{"compound": "Ga3Al2N2SbP2", "space_group": "Cm", "method": "LDA", "remark": "doubtful: it includes the strain energy of another functional's geometry", "formation energy [eV atom⁻¹]": -0.49}
{"compound": "Sr3CoC3N3", "space_group": "P6_3/m", "method": "r2SCAN+rVV10", "formation energy [eV atom⁻¹]": -0.78}
{"compound": "Pt2CuIn", "space_group": "I4/mmm", "method": "HSE", "remark": "doubtful: it includes the strain energy of another functional's geometry", "formation energy [eV atom⁻¹]": -0.54}
{"compound": "Sc2Se", "space_group": "Pnma", "method": "HSE", "remark": "doubtful: it includes the strain energy of another functional's geometry", "formation energy [eV atom⁻¹]": -1.13}
{"compound": "Hf3Te2", "space_group": "I4/mmm", "method": "HSE06+D3(BJ)", "remark": "doubtful: it includes the strain energy of another functional's geometry", "formation energy [eV atom⁻¹]": -0.75}
{"compound": "ordered Ge1.5Si1.5C", "space_group": "Pm", "method": "LDA", "remark": "doubtful: it includes the strain energy of another functional's geometry", "formation energy [eV atom⁻¹]": 0.50}
{"compound": "Hg2Zn3SeTe4", "space_group": "R3m", "method": "r2SCAN+SOC", "remark": "doubtful: it includes the strain energy of another functional's geometry", "formation energy [eV atom⁻¹]": -0.44}
{"compound": "SnPtS2Se2", "space_group": "C2/m", "method": "rSCAN", "remark": "doubtful: it includes the strain energy of another functional's geometry", "formation energy [eV atom⁻¹]": -0.46}